When S/Mo(110) with 4.8 S atoms nm⁻² adsorbed on the originally clean surface (0.84 nm² supercell) is calculated with r2SCAN+rVV10 (remark: from a provisional projection), the baseline mean ICOHP per surviving Mo–Mo back bond, prior to modification, surface Mo that goes on to bond 1 added S is -2.27 eV and the average back-bond ICOHP to Mo after surface modification (unbroken bonds, surface Mo with 1 added S) is -2.12 eV.